Simulation summary

crystal; space group; case; theory; remark; result
PbMg2SeTe2; Imm2; ε_[010] = +1%, uniaxial; SCAN; -; "elastic strain energy 0.221 meV atom⁻¹; uniaxial stress (tension positive) 0.204 GPa"
α-GeTe; R3m; -1.5% biaxial strain in the (11-20) plane; GGA-PBEsol; -; (11-20) out-of-plane strain 0.666 %
Fe2Co2MnNi; P4/mmm; -; AM05; doubtful: it includes the strain energy of another functional's geometry; E_f 0.06 eV per atom
BaNa2S2; P-3m1; -; GGA-PBEsol; -; K0 37 GPa
Zr4Cr3N7; C2/m; -; AM05; -; magnetic moment 0.51 Bohr magnetons per atom
Ba2ZrTiO6; P4/mmm; ε_[001] = +3%, uniaxial; r²SCAN; -; "cell length a 4.090 Å; unit-cell edge length c 8.410 Å; mass density 6.015 g/cm3; nearest-neighbor distance averaged over all atoms 2.194 Å; minimum first-shell distance around O 1.994 Å; maximum first-shell O–neighbour separation r_max 2.211 Å"
TiMoN; Fdd2; -; GGA-PBEsol; -; volume 11.8 Å³ per atom
cubic rubidium fluorosilicate; -; ε_[001] = -0.5%, uniaxial; GGA-PBEsol; -; volume 16.5 Å³ per atom
BaSrTiSnO6; F-43m; -3% biaxial strain in the (001) plane; LDA; -; calculated bandgap 3.30 eV
Li4NiPdAs4; C2/m; -; PET-OMat-S (machine-learned potential); without LO-TO splitting; maximum zone-center phonon frequency (no LO-TO splitting) 337 cm⁻¹
SnGe2O6; C222; -; RPBE; -; volume 19.1 Å³ per atom
WMoS3Se; P3m1; -; PBE+D3(BJ); -; "mass density 7.041 g/cm3; nearest-neighbor distance averaged over all atoms 2.426 Å; cell length a 3.182 Å; unit-cell edge length c 12.24 Å; W-site bond length averaged over the 6 nearest neighbours 2.465 Å"
MgZnHgTe3; Imm2; (001) in-plane biaxial strain of -2%; r²SCAN; -; "hole effective mass (harmonic mean over directions) 0.245 m_0; elastic strain energy 3.951 meV atom⁻¹; ⟨σ∥⟩ (tension positive) -0.980 GPa"
HfTiO4; Pmn21; at 4 GPa; GGA-PBE; -; hole effective mass (harmonic mean over directions) 2.026 m_0
In2PAs; R3m; +2% uniaxial strain along [11-20]; GFN1-xTB (tight binding); -; volume 27.4 Å³ per atom
Mo2RuN3; P-6m2; -; GGA-PBEsol; -; volume 9.9 Å³ per atom
InGa2Sb3; P63mc; -; PET-OMat-S (machine-learned potential); -; "isotropic shear modulus μ (Hill approximation) 22.60 GPa; Young's modulus (Voigt–Reuss–Hill average) 57.08 GPa; c11 71.56 GPa; c12 28.97 GPa; c13 18.13 GPa; c33 87.85 GPa"
GeZrO4; P-4m2; -; GGA-PBE; doubtful; hole effective mass (harmonic mean over directions) 1.573 m_0
hexagonal molybdenum phosphide; -; (0001) in-plane biaxial strain of -1.6%; WC; -; "electronic density of states near the Fermi level (within about 0.2 eV) 0.358 states/eV per atom; mean magnitude of the group velocity on the Fermi surface 6.670 10⁵ m/s; elastic strain energy 8.721 meV atom⁻¹; ⟨σ∥⟩ (tension positive) -6.421 GPa"
PtNiSn2; P-3m1; -; PET-OMat-S (machine-learned potential); -; minimum optical phonon frequency ω_min at the Γ point (imaginary modes negative) 113.7 cm⁻¹
CdGe2SiTe5; P3m1; -; rev-vdW-DF2; -; E_f -0.04 eV per atom
PbSiGe2; Ima2; ordered, space group C2; GGA-PBE; -; electronic density of states near the Fermi level (within about 0.4 eV) 0.138 states/eV per atom
BaCaTi2O6; Amm2; -; TPSS; -; E_f -3.19 eV per atom
HfNb3N4; Pmm2; (010) in-plane biaxial strain of -0.75%; GGA-PBEsol; -; "cell length a 2.969 Å; unit cell dimension b 5.506 Å; unit-cell edge length c 5.149 Å; mass density 10.13 g/cm3; nearest-neighbor distance averaged over all atoms 2.188 Å; minimum first-shell distance around N 2.175 Å"